DFT results

When a Pca2_1 ZrO₂ (100) slab in vacuum (6 cation layers) (polar axis along c, 1×2 supercell, clean surfaces, 1 Ba substituting for Zr in the second cation layer, 1 O vacancy, both per 51 Å² supercell) is calculated with r2SCAN on r2SCAN+rVV10 geometries (remark: the same calculation in r2SCAN+rVV10 missed its lab check; includes a lasting rearrangement of the host), the Ba segregation energy relative to the film center, negative if favourable is -0.636 eV per Ba.